Computed values

| Crystal | Symmetry | Method | Remark | ΔE<sub>f</sub> [eV per atom] |
|---|---|---|---|---|
| Pd<sub>2</sub>CuAl<sub>4</sub> | No. 123 | HSE06 | doubtful: it includes the strain energy of another functional's geometry | -0.7 |
| ordered In<sub>0.5</sub>Ga<sub>0.5</sub>P<sub>0.5</sub>As<sub>0.5</sub> | No. 25 | revTPSS | doubtful: it includes the strain energy of another functional's geometry | -0.2 |
| Pb<sub>4</sub>CdTeSe<sub>4</sub> | No. 87 | r2SCAN+SOC | doubtful: it includes the strain energy of another functional's geometry | -0.5 |
| TaNb<sub>3</sub>BC<sub>3</sub> | No. 8 | WC | doubtful: it includes the strain energy of another functional's geometry | -0.2 |